Simulation summary

1. gaseous SnH3(NH2), name: amidotrihydridotin: G0W0@ωB97X-D3(BJ)//ωB97X-D3(BJ) (remark: not checked against measurements) binding energy of occupied level 2, counted from the highest, with levels of like energy grouped 11.9 eV, binding energy of occupied level 3, counted from the highest, with levels of like energy grouped 11.9 eV, binding energy of occupied level 4, counted from the highest, with levels of like energy grouped 12.9 eV, binding energy of occupied level 5, counted from the highest, with levels of like energy grouped 16.2 eV, binding energy of occupied level 6, counted from the highest, with levels of like energy grouped 17.2 eV, binding energy of occupied level 7, counted from the highest, with levels of like energy grouped 26.2 eV